First-principles data

HSE06-D3(BJ)//r2SCAN+rVV10 with a ωB97M-V cluster correction gives the reaction O-H* + GeCl4 + pyridine → O-GeCl3* + pyridine·HCl (first ligand exchange) on (101) surface of α-cristobalite SiO2 with 4.9 Q³ silanols per nm² (cell area 1.63 nm²) (remark: not checked against measurements) a coadsorption energy of the two molecules before reaction (negative when bound) of -1.37 eV, a final-state energy with the by-product desorbed, referenced to the isolated reactants of -0.33 eV, an energy of the adsorbed products relative to the separated reactants, prior to desorption of -1.75 eV and an energy of desorption of the volatile reaction product of 1.42 eV. HSE06 on r2SCAN geometries predicts that an O atom (bonded to 3 In and 1 Zn at 1.94 to 2.30 Å) in amorphous In-Zn mixed oxide with a molar In-to-Zn ratio of 2:1 (defect-free, melt-quenched sample 3) (remark: such values missed their lab check; a learned potential made the glass; the sign means little, as η is near 1) has a C_Q(¹⁷O) of -2.41 MHz.